Simulation summary

formula; symmetry; case; functional; work function [eV]
Ti2Al3 (110) surface; P4/m; 4.4 Å film; HSEsol; 3.78
D019 Ni3Sn (10-10) surface; -; 9.1 Å film; r2SCAN+rVV10; 4.57
Ru2Ni (001) surface; Cmcm; 6.3 Å film; r²SCAN; 5.13
La5Pt2 (001) surface; C2/c; 10.8 Å film; r²SCAN; 2.93
Cr2PdTe6; P-31m; two-dimensional crystal, 2 layers; r2SCAN+rVV10; 5.25
AgCuNiSn (10-10) surface; R-3m; 5.0 Å film; HSE06; 4.39
CaCuIn2; Cmcm; (010) surface, 16.0 Å film; LDA; 2.81
Au5Ag2Cu (100) surface; I4/mmm; 10.0 Å film; HISS; 4.67